Relaxed structures from a DFT study of these cases:
- interstitial S in Ni (Fm-3m); ferromagnetic
- a neutral Ni vacancy in Ni (Fm-3m); ferromagnetic
- S trapped at a vacancy in Ni (Fm-3m); ferromagnetic
- S migration by the interstitial mechanism in Ni (Fm-3m); ferromagnetic

They can include metastable forms, forms that only their symmetry keeps from distorting, and reference structures, such as a clean host or a free molecule. Many lattices were held, and may come from another functional. Learned potentials proposed many of the starting structures, and made any amorphous part.

A supercell (108 Ni and 1 S atoms, net moment 66.5 μB), relaxed in RPBE:
109
Lattice="0 -10.6597 0 -10.6597 0 0 0 0 -10.6597" pbc="T T T"
S -8.881 -8.884 -8.885
Ni -6.843 -8.882 -8.882
Ni -3.552 -8.883 -8.883
Ni -0.26 -8.882 -8.882
Ni -5.282 -7.059 -8.883
Ni -1.822 -7.059 -8.883
Ni -8.882 -6.845 -8.882
Ni -7.059 -5.283 -8.883
Ni -3.552 -5.307 -8.883
Ni -0.046 -5.283 -8.883
Ni -8.882 -3.553 -8.883
Ni -5.306 -3.553 -8.883
Ni -1.798 -3.553 -8.883
Ni -7.058 -1.823 -8.883
Ni -3.552 -1.799 -8.883
Ni -0.046 -1.823 -8.883
Ni -8.882 -0.262 -8.882
Ni -5.282 -0.047 -8.883
Ni -1.822 -0.046 -8.883
Ni -5.282 -8.883 -7.059
Ni -1.822 -8.883 -7.059
Ni -7.074 -7.075 -7.075
Ni -3.552 -7.093 -7.093
Ni -0.03 -7.074 -7.075
Ni -8.882 -5.283 -7.059
Ni -5.317 -5.317 -7.095
Ni -1.788 -5.317 -7.095
Ni -7.092 -3.553 -7.093
Ni -3.552 -3.553 -7.097
Ni -0.012 -3.553 -7.093
Ni -8.882 -1.823 -7.059
Ni -5.316 -1.789 -7.095
Ni -1.788 -1.789 -7.095
Ni -7.074 -0.031 -7.075
Ni -3.552 -0.013 -7.093
Ni -0.031 -0.031 -7.074
Ni -8.882 -8.883 -6.846
Ni -7.059 -8.883 -5.284
Ni -3.552 -8.883 -5.307
Ni -0.045 -8.883 -5.284
Ni -8.882 -7.059 -5.284
Ni -5.317 -7.095 -5.318
Ni -1.788 -7.095 -5.318
Ni -7.094 -5.317 -5.318
Ni -3.552 -5.322 -5.323
Ni -0.01 -5.318 -5.318
Ni -8.882 -3.553 -5.307
Ni -5.322 -3.553 -5.322
Ni -1.783 -3.553 -5.322
Ni -7.094 -1.789 -5.318
Ni -3.552 -1.784 -5.323
Ni -0.011 -1.789 -5.318
Ni -8.882 -0.046 -5.284
Ni -5.317 -0.011 -5.318
Ni -1.788 -0.011 -5.318
Ni -8.882 -8.883 -3.553
Ni -5.306 -8.883 -3.553
Ni -1.798 -8.883 -3.553
Ni -7.093 -7.093 -3.554
Ni -3.552 -7.097 -3.553
Ni -0.012 -7.093 -3.553
Ni -8.882 -5.307 -3.553
Ni -5.322 -5.322 -3.553
Ni -1.783 -5.322 -3.553
Ni -7.096 -3.553 -3.553
Ni -3.552 -3.553 -3.553
Ni -0.009 -3.553 -3.553
Ni -8.882 -1.799 -3.553
Ni -5.322 -1.784 -3.553
Ni -1.783 -1.784 -3.553
Ni -7.092 -0.013 -3.553
Ni -3.552 -0.01 -3.553
Ni -0.012 -0.013 -3.553
Ni -7.058 -8.883 -1.823
Ni -3.552 -8.883 -1.799
Ni -0.046 -8.883 -1.823
Ni -8.882 -7.059 -1.823
Ni -5.317 -7.095 -1.789
Ni -1.788 -7.095 -1.789
Ni -7.094 -5.318 -1.789
Ni -3.552 -5.322 -1.784
Ni -0.011 -5.317 -1.789
Ni -8.882 -3.553 -1.799
Ni -5.322 -3.553 -1.784
Ni -1.783 -3.553 -1.784
Ni -7.094 -1.789 -1.789
Ni -3.552 -1.784 -1.784
Ni -0.011 -1.789 -1.789
Ni -8.882 -0.047 -1.823
Ni -5.317 -0.011 -1.789
Ni -1.788 -0.011 -1.789
Ni -8.882 -8.882 -0.264
Ni -5.282 -8.883 -0.047
Ni -1.822 -8.883 -0.046
Ni -7.074 -7.075 -0.031
Ni -3.552 -7.093 -0.013
Ni -0.03 -7.075 -0.031
Ni -8.882 -5.284 -0.046
Ni -5.317 -5.318 -0.011
Ni -1.788 -5.317 -0.011
Ni -7.093 -3.553 -0.013
Ni -3.552 -3.553 -0.01
Ni -0.012 -3.553 -0.013
Ni -8.882 -1.823 -0.047
Ni -5.317 -1.789 -0.011
Ni -1.788 -1.789 -0.012
Ni -7.074 -0.031 -0.031
Ni -3.552 -0.013 -0.013
Ni -0.03 -0.031 -0.031

A supercell (107 Ni and 1 S atoms, net moment 67.8 μB), relaxed in RPBE:
108
Lattice="0 -10.6597 0 -10.6597 0 0 0 0 -10.6597" pbc="T T T"
S -0.007 -10.344 -10.658
Ni -1.795 -8.863 -10.658
Ni -1.789 -1.804 -10.658
Ni -7.105 -8.882 -8.882
Ni -3.555 -8.881 -8.881
Ni 0.001 -8.863 -8.865
Ni -8.876 -7.097 -8.876
Ni -5.33 -7.108 -8.881
Ni -1.784 -7.097 -8.876
Ni -7.103 -5.33 -8.879
Ni -3.556 -5.33 -8.88
Ni 0 -5.328 -8.878
Ni -8.88 -3.556 -8.88
Ni -5.33 -3.553 -8.879
Ni -1.779 -3.557 -8.88
Ni -7.106 -1.779 -8.881
Ni -3.554 -1.779 -8.88
Ni 0.001 -1.801 -8.871
Ni -8.883 -0.013 -8.883
Ni -5.33 -0.002 -8.881
Ni -1.778 -0.012 -8.881
Ni -8.882 -8.882 -7.106
Ni -5.33 -8.884 -7.107
Ni -1.778 -8.881 -7.104
Ni -7.104 -7.107 -7.104
Ni -3.556 -7.107 -7.104
Ni 0 -7.099 -7.1
Ni -8.879 -5.33 -7.103
Ni -5.33 -5.331 -7.105
Ni -1.78 -5.33 -7.103
Ni -7.105 -3.554 -7.105
Ni -3.554 -3.554 -7.105
Ni 0 -3.558 -7.099
Ni -8.88 -1.779 -7.106
Ni -5.33 -1.778 -7.106
Ni -1.779 -1.778 -7.106
Ni -7.105 0 -7.105
Ni -3.554 0 -7.105
Ni 0 -0.008 -7.096
Ni -7.107 -8.884 -5.33
Ni -3.553 -8.884 -5.33
Ni 0 -8.883 -5.33
Ni -8.881 -7.108 -5.33
Ni -5.33 -7.109 -5.33
Ni -1.778 -7.108 -5.33
Ni -7.105 -5.331 -5.33
Ni -3.554 -5.331 -5.33
Ni 0 -5.323 -5.33
Ni -8.879 -3.553 -5.33
Ni -5.33 -3.553 -5.33
Ni -1.781 -3.553 -5.33
Ni -7.105 -1.778 -5.33
Ni -3.554 -1.778 -5.33
Ni 0 -1.781 -5.33
Ni -8.881 -0.001 -5.33
Ni -5.33 0.001 -5.33
Ni -1.779 -0.002 -5.33
Ni -8.882 -8.882 -3.555
Ni -5.33 -8.884 -3.553
Ni -1.777 -8.881 -3.555
Ni -7.104 -7.107 -3.556
Ni -3.556 -7.107 -3.556
Ni 0 -7.099 -3.56
Ni -8.88 -5.33 -3.557
Ni -5.33 -5.331 -3.555
Ni -1.78 -5.33 -3.556
Ni -7.105 -3.554 -3.555
Ni -3.554 -3.554 -3.555
Ni 0 -3.558 -3.561
Ni -8.88 -1.779 -3.555
Ni -5.33 -1.778 -3.554
Ni -1.779 -1.778 -3.554
Ni -7.105 0 -3.555
Ni -3.554 0 -3.555
Ni 0 -0.009 -3.564
Ni -7.105 -8.882 -1.778
Ni -3.556 -8.882 -1.779
Ni 0 -8.864 -1.794
Ni -8.876 -7.097 -1.784
Ni -5.33 -7.107 -1.779
Ni -1.784 -7.097 -1.784
Ni -7.103 -5.33 -1.781
Ni -3.556 -5.33 -1.78
Ni 0 -5.328 -1.782
Ni -8.88 -3.556 -1.78
Ni -5.33 -3.553 -1.781
Ni -1.779 -3.556 -1.779
Ni -10.658 -1.802 -1.79
Ni -7.106 -1.779 -1.779
Ni -3.553 -1.779 -1.779
Ni -8.882 -0.014 -1.777
Ni -5.33 -0.002 -1.779
Ni -1.778 -0.011 -1.779
Ni -8.864 -8.863 -0.001
Ni -5.33 -8.883 0
Ni -7.099 -7.098 0
Ni -3.561 -7.098 0
Ni 0 -7.07 0
Ni -8.877 -5.328 0
Ni -5.33 -5.322 0
Ni -1.782 -5.328 0
Ni -7.099 -3.558 0
Ni -3.561 -3.558 0
Ni 0 -3.559 -0.001
Ni -8.872 -1.803 0
Ni -5.33 -1.781 0
Ni -7.096 -0.008 0
Ni -3.564 -0.009 0
